Computed values

compound & symmetry & system & theory & remark & result \\
\hline
H_i defect in amorphous In-Ga-Sn-Zn oxide (In:Ga:Sn:Zn = 2:1:1:2) & - & 145-atom sample no. 6, Fermi level at the conduction band minimum, against ½H2 & DD-PBE0 & a learned potential made the glass; not checked against measurements & formation energy at the most stable site (charge +1) -1.19 eV; formation energy at the most stable site (charge -1, counting only the hydride at -1) 0.53 eV \\
Ge(111) capped by a monolayer of F, one on each topmost Ge & - & etch step (*Ge)2GeF2 + Br(g) → (*Ge)GeBrF2 + *Ge• (Br• breaking the Ge-Ge back bond; once the site has reacted with 1 F2), 1.25 nm² cell & rev-vdW-DF2//r2SCAN+rVV10 & not checked against measurements; an adsorbed atom starts beneath the surface; its electronic state is in doubt; without the halogen atom's spin-orbit coupling & reaction energy (from the separated reactants to the product) -1.62 eV \\
a-InGaZnO (In:Ga:Zn = 1:2:1) & - & O atom (bonded to 2 In and 2 Zn; 2.79 Å from the defect) at an O vacancy holding one H (charge +1; as H on metal; the missing O was bonded to 1 In and 2 Ga; nearest metals Ga at 1.8 Å, In at 2.3 Å, Zn at 2.8 Å, Zn at 2.8 Å and Zn at 3.1 Å) & HSE06 on r2SCAN geometries & such values missed their lab check; a learned potential made the glass; the sign means little, as η is near 1 & quadrupole coupling C_Q of ¹⁷O -2.03 MHz \\
a-InZnO (In:Zn = 1:1) & - & In atom (bonded to 5 O; 3.71 Å from the defect) at interstitial H (charge -1; as H on metal; nearest metals In at 1.8 Å, In at 1.9 Å, Zn at 2.9 Å, Zn at 3.0 Å and Zn at 3.2 Å) & LAK on r2SCAN geometries & such values missed their lab check, which had only other elements; a learned potential made the glass; usually not the lowest form at this charge & quadrupole coupling C_Q of ¹¹⁵In 130 MHz \\
alpha-Al$_2$O$_3$ & R$\bar{3}$c & nickel in an interstitial position, charge +2, spin 1, about S6 symmetry, nucleus: Al with 6 O at 1.81 to 2.08 Å, 2.83 Å from the atom with the most spin, mean of 6 alike & PBEsol on HSE06 geometries & - & net spin on the atom (in its Voronoi cell) -0.001 electrons \\
La$_2$Si$_2$O$_7$ in non-crystalline form & - & one Kr atom, at one cell's lowest site, centred 2.86 Å from the nearest atom of the undisturbed glass, closest contact Kr to O 3.01 Å, at rest & r2SCAN+rVV10 & a learned potential made the glass & Bader charge of Kr 0.01 e; largest displacement of an atom of the glass 0.35 Å; strain energy of the glass 0.10 eV \\
siloxane-terminated α-quartz SiO$_2$(0001) surface & - & surface Si atom (bonded to 3 O, and to N of the adsorbate; 0.5 Å below the adsorbate-free surface's top heavy atom) beside the adsorbed product of the step Hf(NEtMe)4 → Hf(NEtMe)3* + NEtMe*, coverage 0.70 per nm² & r2SCAN ΔSCF on r2SCAN+rVV10 geometries & its lab check passed, but had no case like this; the product may have lower forms; less sure, as electrons probably drifted into a level that the hole pulls down & core-level Si 2p3/2 binding energy (from the vacuum level of the adsorbate-free surface, calibrated to one measured line) 109.25 eV; core-level Si 2p3/2 binding-energy shift (relative to the substrate's own line) 0.27 eV; final-state (screening) part of the Si 2p3/2 shift (relative to the substrate's own line) -0.38 eV \\
polar orthorhombic HfO$_2$ (space group 29) with cation-site Sc at 6.25% and compensating O vacancies on 1.56% of the O sublattice & - & (001) film at 0% biaxial strain, one quasi-random Hf30Sc2O63 cell, uniform polarization reversal with the polar and spacer layers swapping roles & DFT-LDA & the same calculation in r2SCAN+rVV10 missed its lab check; real films switch at far lower fields & intrinsic coercive field from the path's steepest slope (forward) 15.1 MV/cm; intrinsic coercive field from the path's steepest slope (backward) 13.3 MV/cm \\
wurtzite AlN & - & germanium–lithium complex (Ge$_{\mathrm{Al}}$–Li$_{\mathrm{Al}}$), charge +1, spin 1, about C1 symmetry, nucleus: Al with 4 N at 1.86 to 1.90 Å, 4.61 Å from the atom with the most spin & PBEsol on HSE06 geometries & the ground state is unsure & quadrupole coupling eQVzz/h of ²⁷Al -3.84 MHz; net spin on the atom (in its Voronoi cell) 0.001 electrons \\
cubic Y$_2$O$_3$ & Ia$\bar{3}$ & hafnium–hydrogen complex (Hf$_{\mathrm{Y}}$–H$_{\mathrm{i}}$), charge -1, spin 1/2, on the Y site with 6 O at a mean 2.28 Å, about C1 symmetry, nucleus: O with 4 Y at 2.21 to 2.30 Å, 2.25 Å from the atom with the most spin & PBEsol on HSE06 geometries & - & isotropic ¹⁷O hyperfine coupling a -12.6 MHz; axial ¹⁷O hyperfine coupling b (A∥ = a + 2b) -2.75 MHz; net spin on the atom (in its Voronoi cell) 0.057 electrons \\
baddeleyite-type HfO$_2$ & - & magnesium–titanium complex (Mg$_{\mathrm{Hf}}$–Ti$_{\mathrm{Hf}}$), in its lowest form at each charge & DD-r2SCAN & the pair may not be bound; not checked against measurements & transition level above valence band (-2/-3) 4.73 eV; pressure coefficient of the transition level's height above the valence band (-2/-3) 33 meV/GPa; pressure coefficient of the transition level's depth below the conduction band (-2/-3) -25 meV/GPa \\
a-InGaZnO (In:Ga:Zn = 4:1:1) & - & In atom (with a share of the trapped electrons; neighbours O at 2.07, 2.22, 2.26 and 2.28 Å; nearest metal In at 2.83 Å; 1.9 Å from the defect) at an O vacancy holding one H (charge -1; as H on metal; the missing O was bonded to 3 In and 1 Zn; nearest metals In at 1.9 Å, Zn at 2.2 Å, In at 2.3 Å, In at 2.5 Å and Ga at 3.2 Å) & r2SCAN ΔSCF & not checked against measurements; a learned potential made the glass; it may ionize in a larger cell; metals trap two of the electrons, and in HSE06 such forms are almost never as stable as charge +1; without the cell's charged background, about 0.2 eV higher per unit of positive charge & core-level In 3d binding-energy shift (relative to its element's mean in the defect-free film) -0.73 eV \\
AlH(CH$_3$)$_2$_ad → AlH(CH$_3$)_ad + CH$_3$_ad on Cl-precovered RuAl(100) (Al-term., 5.6 Cl_ad/nm²) & - & 1.07 nm² cell & RPBE//rev-vdW-DF2 & this method puts whole depositions too far uphill; the search may have missed a lower arrangement of the layer & reaction energy (each species adsorbed separately) -0.08 eV \\
bare Co(0001) slab & - & S atom (bonded to H and C, and to 2 Co of the surface) of intact adsorbed BuSH, coverage 1.19 per nm² & r2SCAN on r2SCAN+rVV10 geometries & at best metastable, as a reacted form is lower & Bader charge of S (ground state) -0.13 e; Bader charge of S (with the core hole, counting its charge) -0.26 e; adsorbate's gain of Bader electrons with the core hole (which overstates the charge transfer) 0.76 \\
RuO2 & P42/mnm & B trapped at a vacancy of O, B next to 4 O, including the vacancy's formation, B taken from α-rhombohedral B, removed O referred to the pure element & RPBE on rescaled r2SCAN geometries & not checked against measurements; run without spin, though r2SCAN would give the crystal moments & solution energy (without zero-point energy) 1.39 eV \\
HF-mediated Si–O bond scission in the SiO$_2$ model cluster SiF$_3$-OSiH$_3$ in water & - & 2 further explicit waters, etchant at 1 mol/L, associative path & LC-ωPBE-D3(BJ)/SMD//B3LYP-D4 & this method missed its lab check & Gibbs energy of the reactant complex relative to the separated reactants (25 °C) 26.7 kJ/mol; Gibbs energy of the first transition state relative to the separated reactants (Si-F forms and H transfer, 25 °C) 32.6 kJ/mol; Gibbs energy of the first intermediate relative to the separated reactants (adduct, 25 °C) 14.9 kJ/mol; Gibbs energy of the second transition state relative to the separated reactants (Si-O forms and H transfer, 25 °C) 49.5 kJ/mol; Gibbs energy of the second intermediate relative to the separated reactants (adduct, 25 °C) 9.2 kJ/mol; Gibbs energy of the third transition state relative to the separated reactants (Si-O breaks, 25 °C) 39.3 kJ/mol \\
InGaZnO$_4$ & P2/m & substitutional gold on the gallium site, Ga and Zn ordered in rows, charge -1, spin 1/2, about Cs symmetry, nucleus: O with 1 Ga at 1.91 Å, 2 Zn at 2.03 Å and 1 Au at 2.14 Å, 2.14 Å from the atom with the most spin & hybrid DFT (HSE06) & - & isotropic ¹⁷O hyperfine coupling a -52.0 MHz; axial ¹⁷O hyperfine coupling b (A∥ = a + 2b) -19.2 MHz; quadrupole coupling eQVzz/h of ¹⁷O -2.02 MHz; field-gradient asymmetry η 0.88; net spin on the atom (in its Voronoi cell) 0.113 electrons; net s spin on the atom (in its PAW sphere) 0.007 electrons \\
ligand exchange between ReF$_6$ and SiH$_3$N(CH$_3$)$_2$ to give Re(N(CH$_3$)$_2$)F$_5$ and SiH$_3$F in the gas phase & - & - & ωB97X-D3(BJ) & - & reaction entropy at 298 K and 1 bar -3.2 J/(mol K); zero-point contribution to the reaction enthalpy 2.4 kJ/mol \\
bare molybdenum (110) substrate & - & band of the symmetric Mo-Si stretch of SiH bonded to four Mo (one mode per cell) at the reacting site after the step SiH3* → SiH2* + H* (earlier: SiH4 dissociates at its bond to H), 1.1 nm² cell & r2SCAN+rVV10 & the product may have lower forms & mean length of the stretching bonds 2.599 Å; Cartesian force constant between the bond's two atoms (along the bond) 4.9 eV/Å² \\
a-InGaZnO (In:Ga:Zn = 5:1:3) & - & O atom (bonded to 3 In and 1 Zn; 3.77 Å from the defect) at an O vacancy with one H 3.8 Å away (charge -1; as H on metal; the missing O was bonded to 1 Ga and 2 Zn; the metals nearest to the vacant site are In at 1.6 Å, In at 1.8 Å, Zn at 1.9 Å, Zn at 3.5 Å and In at 3.6 Å) & DFT (r2SCAN) & not checked against measurements; a learned potential made the glass; it may ionize in a larger cell; metals trap two of the electrons, and in HSE06 such forms are almost never as stable as charge +1; without the cell's charged background, about 0.2 eV higher per unit of positive charge; with the core hole its sign may differ & initial-state O 1s binding-energy shift (relative to its element's mean in the defect-free film) -0.16 eV; initial-state O 1s binding-energy shift (relative to the same atom without the defect) -0.06 eV \\
aqueous reaction H2O2 + H4O4Si2 (SMILES O[Si]1(O)O[SiH2]O1) → Si(OH)2(OOH)(OSiH2OH) & - & undissociated molecules at 1 mol/L in pure water, no explicit solvent & LC-ωPBE-D3(BJ)/SMD//B3LYP-D4 & checked against only a few measurements & Gibbs energy of reaction at 25 °C -50.7 kJ/mol \\
the reaction H2* → 2 H* on Ru(10-15) precovered with 2.4 acac per nm² & - & 1.69 nm² cell, acac: acetylacetonate & r2SCAN+rVV10//rev-vdW-DF2 & the same calculation in rev-vdW-DF2 missed its lab check on clean surfaces' barriers & reverse activation barrier from the separately adsorbed products 0.64 eV; energy of the transition state relative to the gas-phase reactant -0.60 eV \\
SiHCl$_3$* → SiCl$_3$* + H* on Cl-precovered, Si-terminated tetragonal MoSi$_2$(112) (8.1 Cl/nm²) & - & 1.24 nm² cell & RPBE//rev-vdW-DF2 & the layer has a lower arrangement that the search missed; the surface itself rearranges; the layer rearranges into a higher form than its reference, and a lower one may exist; may include a further rebuilding of the surface & energy of the transition state relative to the gas-phase reactant 3.63 eV \\
GaN(10-10), with one F on each top Ga and one H on each top N, after replacing 4.1 N per nm² by 3 F each & - & 0.99 nm² cell & RPBE//r2SCAN+rVV10 & - & shift of the vacuum level from the unmodified surface (against the potential deep in the slab) 1.23 eV \\
gas-phase dissociative ionization e⁻ + LaCl2(NHtBu) → LaCl2 + NHtBu⁺ (rearranged) + 2 e⁻ & - & - & r2SCAN-D4//ωB97X-D3(BJ) & not checked against measurements & thermochemical threshold energy at 0 K 8.81 eV \\
a-InGaZnO (In:Ga:Zn = 3:2:1) & - & In atom (bonded to 6 O at 2.03 to 2.62 Å), defect-free, quenched sample 6 & HSE06 on r2SCAN geometries & such values missed their lab check, which had only other elements; a learned potential made the glass; the sign means little, as η is near 1 & quadrupole coupling C_Q of ¹¹⁵In -302 MHz \\
Ti substituting for W at the (103)[010] symmetric tilt grain boundary in C11b WSi2 & - & most stable site, one solute atom per 1.00 nm² & DFT (r2SCAN) & - & shortest Ti-Si distance from the solute 2.55 Å; shortest Ti-W distance from the solute 3.13 Å; Bader charge of the Ti solute 1.20 e; Voronoi volume of the Ti solute 13.6 Å³ \\
single interstitial Li atom in a-Ni$_{55}$W$_{45}$ & - & relaxed from the largest voids, mean over sites & RPBE on r2SCAN geometries & the same calculation in r2SCAN missed its lab check; a learned potential made the glass; other atoms move most in some hops; some hops end in hardly any well; single hops understate the barrier to diffusion & barrier of the easiest single hop 1.58 eV \\
Ni & Fm$\bar{3}$m & surface step with line direction [011] on the (100) plane, unreconstructed, one layer high, from the vicinal (11 -1 1) surface with terraces 13.5 Å wide & LDA on rescaled PBEsol geometries & such dipoles came out smaller than the few measured ones & step dipole moment per period (positive if it lowers the work function) 0.073 D \\
SiH$_2$Cl$_2$* → SiH$_2$Cl* + Cl* on Si-terminated PtSi(011) (b < a < c) with 17.7 Pt nm⁻² preadsorbed & - & 1.58 nm² cell & optB88-vdW//rev-vdW-DF2 & not checked against measurements; an adsorbed state may be short-lived; it may split as it lands & reaction energy (each species adsorbed separately) -0.70 eV \\
an O vacancy with added 2 H near the interface of monoclinic HfO2(001) on amorphous SiO2 & - & 0.2 Å into the monoclinic HfO2 from interface 1 & DFT (r2SCAN) & one site in one model; includes a wider rearrangement of the stack; not checked against measurements & binding energy (positive if bound) relative to 2 free H atoms (charge +1 before and after) 5.32 eV \\
ordered Hf$_{0.5}$Zr$_{0.5}$O$_2$ & Pc & gallium–gallium complex (Ga$_{\mathrm{Hf}}$–Ga$_{\mathrm{Hf}}$), polar orthorhombic phase, Hf and Zr in alternate (001) planes, charge -1, spin 1/2, about C1 symmetry, nucleus: O with 1 Ga at 1.90 Å, 1 Zr at 2.16 Å and 1 Hf at 2.23 Å, 2.88 Å from the atom with the most spin & PBEsol on HSE06 geometries & this charge is never the stable one & isotropic ¹⁷O hyperfine coupling a -4.16 MHz; axial ¹⁷O hyperfine coupling b (A∥ = a + 2b) -7.28 MHz; quadrupole coupling eQVzz/h of ¹⁷O -3.79 MHz; net spin on the atom (in its Voronoi cell) 0.045 electrons \\